Simulation summary

- V2Cr2Mo intermetallic (Amm2, orthorhombic): LDA (remark: doubtful: it includes the strain energy of another functional's geometry) mixing enthalpy with respect to I4/mmm V2Cr3 and I4/mmm V2Mo3 37.92 meV per atom